Computed values

We ran r2SCAN+rVV10 on ZrTeSe$_4$ in P2/m (at 300 K) and found that its cubic anharmonic force as a percentage of the harmonic force at classical thermal displacements is 18, its four-phonon scattering as a percentage of all scattering of heat-carrying phonons is 11 and its coherence contribution to lattice thermal conductivity in percent is 5.

When Sr$_2$AgP$_2$O$_8$ in C2/m (at 600 K) is calculated with r2SCAN, the cubic anharmonic force as a percentage of the harmonic force at classical thermal displacements is 21, the four-phonon scattering as a percentage of all scattering of heat-carrying phonons is 23 and the coherence contribution to lattice thermal conductivity in percent is 31.

We ran r2SCAN on monazite-type lanthanum arsenate in P2$_1$/c (at 600 K) and found that its cubic anharmonic force as a percentage of the harmonic force at classical thermal displacements is 22, its four-phonon scattering as a percentage of all scattering of heat-carrying phonons is 17 and its coherence contribution to lattice thermal conductivity in percent is 33.

We ran r2SCAN on AlGaO$_3$ in R32 (at 300 K) and found that its cubic anharmonic force as a percentage of the harmonic force at classical thermal displacements is 12, its four-phonon scattering as a percentage of all scattering of heat-carrying phonons is 3 and its coherence contribution to lattice thermal conductivity in percent is 3.

When GdRbSe$_2$ in R$\bar{3}$m (at 600 K) is calculated with r2SCAN+rVV10, the cubic anharmonic force as a percentage of the harmonic force at classical thermal displacements is 30, the four-phonon scattering as a percentage of all scattering of heat-carrying phonons is 16 and the coherence contribution to lattice thermal conductivity in percent is 6.

We ran r2SCAN+U on Mn$_4$Y$_8$Ba$_5$O$_{21}$ in I4/m (at 600 K) and found that its cubic anharmonic force as a percentage of the harmonic force at classical thermal displacements is 20, its four-phonon scattering as a percentage of all scattering of heat-carrying phonons is 12 and its coherence contribution to lattice thermal conductivity in percent is 45.

When orthorhombic CuSrO$_2$ (at 300 K) is calculated with r2SCAN, the cubic anharmonic force as a percentage of the harmonic force at classical thermal displacements is 18, the four-phonon scattering as a percentage of all scattering of heat-carrying phonons is 5 and the coherence contribution to lattice thermal conductivity in percent is 3.

When CrZnKF$_6$ in P$\bar{3}$1c (at 300 K) is calculated with r2SCAN+U, the cubic anharmonic force as a percentage of the harmonic force at classical thermal displacements is 20, the four-phonon scattering as a percentage of all scattering of heat-carrying phonons is 13 and the coherence contribution to lattice thermal conductivity in percent is 14.

We ran r2SCAN+U on Co$_3$B$_7$O$_{13}$I in R3c (at 600 K) and found that its cubic anharmonic force as a percentage of the harmonic force at classical thermal displacements is 14, its four-phonon scattering as a percentage of all scattering of heat-carrying phonons is 11 and its coherence contribution to lattice thermal conductivity in percent is 29.

We ran r2SCAN on KLiSi2O5 in P21 (at 300 K) and found that its cubic anharmonic force as a percentage of the harmonic force at classical thermal displacements is 14, its four-phonon scattering as a percentage of all scattering of heat-carrying phonons is 21 and its coherence contribution to lattice thermal conductivity in percent is 20.

When tantalum arsenide in I4$_1$md (at 600 K) is calculated with r2SCAN, the cubic anharmonic force as a percentage of the harmonic force at classical thermal displacements is 18, the four-phonon scattering as a percentage of all scattering of heat-carrying phonons is 4 and the coherence contribution to lattice thermal conductivity in percent is 1.

We ran r2SCAN on BeZnSi$_2$N$_4$ in I$\bar{4}$ (at 600 K) and found that its cubic anharmonic force as a percentage of the harmonic force at classical thermal displacements is 16, its four-phonon scattering as a percentage of all scattering of heat-carrying phonons is 6 and its coherence contribution to lattice thermal conductivity in percent is 2.

We ran r2SCAN on BiAsO4 in I41/a (at 600 K) and found that its cubic anharmonic force as a percentage of the harmonic force at classical thermal displacements is 20, its four-phonon scattering as a percentage of all scattering of heat-carrying phonons is 24 and its coherence contribution to lattice thermal conductivity in percent is 34.

We ran r2SCAN on WGd$_6$O$_{12}$ in R$\bar{3}$ (at 600 K) and found that its cubic anharmonic force as a percentage of the harmonic force at classical thermal displacements is 21, its four-phonon scattering as a percentage of all scattering of heat-carrying phonons is 14 and its coherence contribution to lattice thermal conductivity in percent is 28.

When InSbO4 in Cmmm (at 300 K) is calculated with r2SCAN, the cubic anharmonic force as a percentage of the harmonic force at classical thermal displacements is 13, the four-phonon scattering as a percentage of all scattering of heat-carrying phonons is 7 and the coherence contribution to lattice thermal conductivity in percent is 1.

We ran r2SCAN+U on MgNiCo3O8 in R-3m (at 600 K) and found that its cubic anharmonic force as a percentage of the harmonic force at classical thermal displacements is 19, its four-phonon scattering as a percentage of all scattering of heat-carrying phonons is 6 and its coherence contribution to lattice thermal conductivity in percent is 6.

We ran r2SCAN on CaCu3O4 in Pm-3n (at 600 K) and found that its cubic anharmonic force as a percentage of the harmonic force at classical thermal displacements is 27, its four-phonon scattering as a percentage of all scattering of heat-carrying phonons is 9 and its coherence contribution to lattice thermal conductivity in percent is 10.

When Al2SbTe4 in P4/nnc (at 600 K) is calculated with r2SCAN+rVV10, the cubic anharmonic force as a percentage of the harmonic force at classical thermal displacements is 26, the four-phonon scattering as a percentage of all scattering of heat-carrying phonons is 13 and the coherence contribution to lattice thermal conductivity in percent is 15.

When InLa$_2$SbO$_7$ in Imma (at 300 K) is calculated with r2SCAN, the cubic anharmonic force as a percentage of the harmonic force at classical thermal displacements is 15, the four-phonon scattering as a percentage of all scattering of heat-carrying phonons is 11 and the coherence contribution to lattice thermal conductivity in percent is 9.

We ran r2SCAN+U on RhFeZnO$_4$ in Imma (at 300 K) and found that its cubic anharmonic force as a percentage of the harmonic force at classical thermal displacements is 16, its four-phonon scattering as a percentage of all scattering of heat-carrying phonons is 5 and its coherence contribution to lattice thermal conductivity in percent is 1.

We ran r2SCAN+rVV10 on ordered BaTe$_{0.75}$Se$_{0.25}$ in Cmmm (at 300 K) and found that its cubic anharmonic force as a percentage of the harmonic force at classical thermal displacements is 20, its four-phonon scattering as a percentage of all scattering of heat-carrying phonons is 15 and its coherence contribution to lattice thermal conductivity in percent is 3.

We ran r2SCAN+rVV10 on YbI2 in P-3m1 (at 300 K) and found that its cubic anharmonic force as a percentage of the harmonic force at classical thermal displacements is 25, its four-phonon scattering as a percentage of all scattering of heat-carrying phonons is 13 and its coherence contribution to lattice thermal conductivity in percent is 1.

We ran r2SCAN+rVV10 on In$_2$Zn$_3$F$_8$ in C2/m (at 300 K) and found that its cubic anharmonic force as a percentage of the harmonic force at classical thermal displacements is 27, its four-phonon scattering as a percentage of all scattering of heat-carrying phonons is 12 and its coherence contribution to lattice thermal conductivity in percent is 19.

When TiMn$_2$S$_4$ in Cm (at 300 K) is calculated with r2SCAN, the cubic anharmonic force as a percentage of the harmonic force at classical thermal displacements is 20, the four-phonon scattering as a percentage of all scattering of heat-carrying phonons is 7 and the coherence contribution to lattice thermal conductivity in percent is 13.

We ran r2SCAN on Sr$_3$GeO$_5$ in P4/ncc (at 600 K) and found that its cubic anharmonic force as a percentage of the harmonic force at classical thermal displacements is 23, its four-phonon scattering as a percentage of all scattering of heat-carrying phonons is 23 and its coherence contribution to lattice thermal conductivity in percent is 48.

We ran r2SCAN+rVV10 on hexagonal gallium(II) telluride in P6$_3$/mmc (at 600 K) and found that its cubic anharmonic force as a percentage of the harmonic force at classical thermal displacements is 25, its four-phonon scattering as a percentage of all scattering of heat-carrying phonons is 23 and its coherence contribution to lattice thermal conductivity in percent is 1.

When ordered In$_{1.5}$Ga$_{0.5}$O$_3$ in R$\bar{3}$ (at 600 K) is calculated with r2SCAN, the cubic anharmonic force as a percentage of the harmonic force at classical thermal displacements is 21, the four-phonon scattering as a percentage of all scattering of heat-carrying phonons is 6 and the coherence contribution to lattice thermal conductivity in percent is 15.

We ran r2SCAN on fluorite-type radium fluoride (at 300 K) and found that its cubic anharmonic force as a percentage of the harmonic force at classical thermal displacements is 25, its four-phonon scattering as a percentage of all scattering of heat-carrying phonons is 11 and its coherence contribution to lattice thermal conductivity in percent is 1.

We ran r2SCAN on ZnCu$_2$SiSe$_2$S$_2$ in Fmm2 (at 300 K) and found that its cubic anharmonic force as a percentage of the harmonic force at classical thermal displacements is 20, its four-phonon scattering as a percentage of all scattering of heat-carrying phonons is 13 and its coherence contribution to lattice thermal conductivity in percent is 2.

When Sr4BiO7 in P21 (at 300 K) is calculated with r2SCAN, the cubic anharmonic force as a percentage of the harmonic force at classical thermal displacements is 17, the four-phonon scattering as a percentage of all scattering of heat-carrying phonons is 9 and the coherence contribution to lattice thermal conductivity in percent is 30.

We ran r2SCAN on Ru2TiGe in Fm-3m (at 600 K) and found that its cubic anharmonic force as a percentage of the harmonic force at classical thermal displacements is 15, its four-phonon scattering as a percentage of all scattering of heat-carrying phonons is 18 and its coherence contribution to lattice thermal conductivity in percent is 1.

We ran r2SCAN+U on SrLaMnTaO6 in Pc (at 600 K) and found that its cubic anharmonic force as a percentage of the harmonic force at classical thermal displacements is 21, its four-phonon scattering as a percentage of all scattering of heat-carrying phonons is 13 and its coherence contribution to lattice thermal conductivity in percent is 36.